Computed values

bare Ge(100), with buckled dimers (p(2×2)), N atom (in C6H18HfN3; bonded to 2 C and Hf, and to Ge of the surface) of the adsorbed product of the step Hf(NMe2)4 → Hf(NMe2)3* + NMe2*, coverage 0.78 per nm²; PBEsol ΔSCF on r2SCAN+rVV10 geometries (remark: not checked against measurements; the product may have lower forms); core-level N 1s binding-energy shift (relative to N bonded to 2 C and Hf in gaseous Hf(NMe2)4) 0.84 eV
disilicon dinitride oxide (Cmc21, no. 36), Si-site Sn (Sn_Si), charge 0, atom: N with 2 Si at 1.70 Å and 1 Sn at 1.97 Å, 2.0 Å from the defect; r2SCAN ΔSCF (remark: such values missed their lab check); core-level N 1s binding-energy shift (relative to the perfect crystal) -0.23 eV; initial-state part of the N 1s shift (relative to the perfect crystal) 0.06 eV; final-state (screening) part of the N 1s shift (relative to the perfect crystal) -0.29 eV
wurtzite aluminium nitride, Ga–H complex (Ga_Al–H_i), charge +1, atom: N with 1 H at 1.01 Å, 2 Al at 1.89 Å and 1 Ga at 1.95 Å, 1.0 Å from the defect; HSE06 ΔSCF on r2SCAN geometries (remark: such values missed their lab check); core-level N 1s binding-energy shift (relative to the perfect crystal) 1.60 eV
a-HfO2 (6.7 OH/nm²), N atom (in C8H25N4Zr; bonded to H, 2 C and Zr; donating an H bond to O) of reacted Zr(NMe2)4 (turned into C8H25N4Zr (with H from the slab, on Hf and O)), coverage 0.84 per nm²; HSE06 ΔSCF on r2SCAN+rVV10 geometries (remark: not checked against measurements; one small patch, and a learned potential made the glass; other products may be lower); core-level N 1s binding-energy shift (relative to N bonded to 2 C and Zr in gaseous Zr(NMe2)4) 1.52 eV
Mo(110), with half a layer of O in threefold hollows (2×1), N atom (bonded to 3 Si) of intact adsorbed trisilylamine, coverage 0.89 per nm²; r2SCAN ΔSCF on r2SCAN+rVV10 geometries (remark: not checked against measurements; at best metastable, as a reacted form is lower); core-level N 1s binding-energy shift (relative to N bonded to 3 Si in gaseous SiH3(NSi2H6), after adding the adsorbate-free surface's work function) -0.66 eV; initial-state part of the N 1s shift (relative to N bonded to 3 Si in gaseous SiH3(NSi2H6), after adding the adsorbate-free surface's work function) 1.25 eV; final-state (screening) part of the N 1s shift (relative to N bonded to 3 Si in gaseous SiH3(NSi2H6), after adding the adsorbate-free surface's work function) -1.91 eV
SiO2 (amorphous, dried, strained and exposed Si, free OH: 1.4/nm²), N atom (bonded to 2 C and Si) of intact adsorbed SiMe2(NMe2)2, coverage 0.69 per nm²; r2SCAN ΔSCF on r2SCAN+rVV10 geometries (remark: not checked against measurements; one small patch, and a learned potential made the glass; the surface is metastable, as it has a lower form); core-level N 1s binding-energy shift (relative to N bonded to 2 C and Si in gaseous SiMe2(NMe2)2) 1.37 eV; initial-state part of the N 1s shift (relative to N bonded to 2 C and Si in gaseous SiMe2(NMe2)2) 1.99 eV; final-state (screening) part of the N 1s shift (relative to N bonded to 2 C and Si in gaseous SiMe2(NMe2)2) -0.62 eV
bare Si(100) p(2×2) surface with tilted dimers, N atom (bonded to 2 C and Sn, and to Si of the surface) of intact adsorbed Sn(NMe2)4, coverage 0.85 per nm²; PBEsol ΔSCF on r2SCAN+rVV10 geometries (remark: not checked against measurements; at best metastable, as a reacted form is lower); core-level N 1s binding-energy shift (relative to N bonded to 2 C and Sn in gaseous Sn(NMe2)4) 1.15 eV
bare Cu(111), N atom (in C6H18N3Ti; bonded to 2 C and Ti; one of 3 alike) of the adsorbed product of the step Ti(NMe2)4 → Ti(NMe2)3* + NMe2*, coverage 1.14 per nm²; RPBE ΔSCF on r2SCAN+rVV10 geometries (remark: not checked against measurements; the product may have lower forms); core-level N 1s binding-energy shift (relative to N bonded to 2 C and Ti in gaseous Ti(NMe2)4, after adding the adsorbate-free surface's work function) -0.07 eV